* substitutional B on the Si site plus added H near the a-SiO$_{2}$/a-InGaZnO$_{4}$ heterointerface (interface model 2), depth in a-SiO$_{2}$ = 3.0 Å, relative to interface 1: r²SCAN (remark: one site in one model; shallow levels aren't counted) stable charge across the gap of amorphous InGaZnO4 0.00 e